DFT results

non-crystalline InGaZnO4, In atom (bonded to 6 O; 3.24 Å from the defect) at interstitial H (charge -1; as a hydroxyl; nearest metals In at 2.4 Å, Zn at 2.5 Å, Ga at 2.6 Å, Zn at 2.9 Å and In at 3.0 Å) by DFT-r2SCAN (remark: such values missed their lab check, which had only other elements; a learned potential made the glass; the structure isn't a minimum in HSE06; it may ionize in a larger cell; metals trap two of the electrons, and in HSE06 such forms are almost never as stable as charge +1; the sign means little, as η is near 1) → quadrupole coupling C_Q of ¹¹⁵In -193 MHz, field-gradient asymmetry η 0.98